Computed values

Within r²SCAN, Sc$_6$O$_5$ (Cmmm) is found to have a mass density of 4.35 g/cm^3, a cohesive energy of the solid of 6.34 eV per atom and a total density of states (TDOS) at E$_F$ of 0.451 per eV per atom.
Within PBEsol+DMFT at 600 K, SrNi$_2$O$_4$ (P-1) (double counting: following, kelvin: 600) is found to have a proportion of states on the magnetic ions at that gap's poorer edge of 49 %.